DFT results

hybrid DFT (HSE06) predicts that Ru2IrCuAl2 [P4/mmm] has a DOS near E_F (about ±0.2 eV) of 0.557 states/eV per atom. DFT (r2SCAN) predicts that the (100) facet of Cd5S3Te2 [Imm2] (8.6 Å thick layer) has an ionization energy of 5.96 eV.